According to DFT (r2SCAN), Si4Sn [Imma] has a B0 of 82 GPa.
According to optB86b-vdW, B1 CdSe (+2% biaxial strain in the (001) plane) (remark: without LO-TO splitting) has an ω_max(Γ) of 119 cm⁻¹. Experiment gives unstrained CdSe (wurtzite, P63mc) a zone-centre TO phonon of 170 cm⁻¹ (E1).
At the DFT (r2SCAN) level, TiSiC2 [P-4m2] (+1% uniaxial strain along [001]) shows a lowest Γ-point phonon frequency excluding acoustic modes (imaginary reported as negative) of 146.2 cm⁻¹.
At the HSE12s level, 1T-Se2V (-2% uniaxial strain along [0001]) shows a magnetization M of 0.5 μB/atom.
According to DFT (r2SCAN), CsHS [P21/m] (+0.5% biaxial strain in the (010) plane) (remark: without LO-TO splitting) has an ω_max(Γ) of 2660 cm⁻¹.
At the hybrid DFT (HSE06) level, O8TiZr3 [P-43m] (+1.6% biaxial strain in the (001) plane) shows a computed band gap Eg of 5.1 eV.
At the r2SCAN+rVV10 level, MoN2F4 [P-1] (remark: doubtful) shows a harmonic average of the effective mass of holes over crystal directions of 5.573 m_e.
According to DFT-PBEsol, TiSi2-type Ge2Ti (-2% biaxial strain in the (100) plane) has a lowest Γ-point phonon frequency excluding acoustic modes (imaginary reported as negative) of 91.73 cm⁻¹.
According to DFT (r2SCAN), Nb3Au [Pm-3n] (-0.5% biaxial strain in the (110) plane) has a lowest Γ-point phonon frequency excluding acoustic modes (imaginary reported as negative) of 78.43 cm⁻¹.
According to DFT (r2SCAN), Pd7V [Fm-3m] (remark: without LO-TO splitting) has an ω_max(Γ) of 234 cm⁻¹.
According to rev-vdW-DF2, ZrRuCoAl [F-43m] has a volume of 15 A^3/atom.
At the PET-OMAD-S (machine-learned potential) level, K2MgPbTe4 [I-42m] shows an arithmetic mean of the Voigt and Reuss shear moduli of 8.51 GPa, a Young's modulus (Voigt–Reuss–Hill average) of 21.89 GPa, a C11 of 27.93 GPa, a C12 of 12.00 GPa, a C13 of 8.57 GPa and a C33 of 39.91 GPa.